First-principles data

With DFT-HSE06, we obtain for a substitutional Cl impurity at the O site paired with a substitutional Ge impurity at the Al site in α-alumina (space group R-3c) (global-minimum configuration found for each charge state) (remark: not checked against measurements) a relaxation volume (charge -2, Fermi level at the valence band top) of 30.7 Å³, a relaxation volume (charge -2, Fermi level at the conduction band bottom) of 14.3 Å³, a slope of the formation energy with tensile biaxial strain in the (001) plane (charge -2, Fermi level at the valence band top) of -998 meV/%, a slope of the formation energy with tensile strain under uniaxial stress along [100] (charge -2, Fermi level at the valence band top, minimum over orientations) of -385 meV/% and a slope of the formation energy with tensile strain under uniaxial stress along [100] (charge -2, Fermi level at the valence band top, maximum over orientations) of -301 meV/%.